When InMo4Se8 [F-43m] is calculated with DFT (r2SCAN), the saturation magnetization is 0.042 T.
When C7H12Cl3NO4 [P-1, no. 2] is calculated with r²SCAN+rVV10, the EFG tensor eigenvalue Vzz for N is 2.69 ×10²¹ V/m², the ηQ(N) is 0.25, the N quadrupolar coupling magnitude is 1.33 MHz and the maximum nitrogen nuclear quadrupole resonance (NQR) frequency is 1.08 MHz.